Computed values

[r²SCAN+rVV10] KTi4O3N2 (space group R-3m): shear modulus = 119 GPa, Young's modulus = 297 GPa
[r²SCAN] CoNi (space group Pmma): shear modulus = 95 GPa, Young's modulus = 250 GPa; vs observed: CoNi (fcc, Fm-3m): shear modulus = 69.6 GPa, Young's modulus = 183.4 GPa (tensile test)
[r²SCAN] Hf4Co7Si4 (space group P-43m): shear modulus = 83 GPa, Young's modulus = 217 GPa
[r²SCAN+rVV10] YInP2 (space group P3m1): shear modulus = 29 GPa, Young's modulus = 76 GPa
[r²SCAN] Cs3Na2Ti8O18 (space group C2/m): shear modulus = 26 GPa, Young's modulus = 68 GPa
[r²SCAN] TiTaVO7 (space group P213): shear modulus = 35 GPa, Young's modulus = 88 GPa
[r²SCAN+rVV10] Pt3Rh6Se16 (space group P-1): shear modulus = 36 GPa, Young's modulus = 92 GPa
[GGA-PBEsol] Zr3TaN4 (space group Pm-3m): shear modulus = 160 GPa, Young's modulus = 406 GPa
[r²SCAN+U] Li3Mg5Ti14Si2O32 (space group P1): shear modulus = 72 GPa, Young's modulus = 184 GPa
[r²SCAN+rVV10] Ba8Fe3GaS16 (space group Pm): shear modulus = 19 GPa, Young's modulus = 49 GPa
[r²SCAN] TaMo2O6 (space group P42/mnm): shear modulus = 96 GPa, Young's modulus = 253 GPa
[GGA-PBEsol] Nb16Co16GaGe15 (space group P-42m): shear modulus = 100 GPa, Young's modulus = 256 GPa
[r²SCAN+rVV10] Hg10GeTcTe4S8 (space group P1): shear modulus = 11 GPa, Young's modulus = 31 GPa
[r²SCAN] NaGdCd10O8S4 (space group P1): shear modulus = 11 GPa, Young's modulus = 31 GPa
[r²SCAN] RuRh (space group Pmma): shear modulus = 139 GPa, Young's modulus = 364 GPa
[r²SCAN] Ti2CO (space group P4/nmm): shear modulus = 135 GPa, Young's modulus = 339 GPa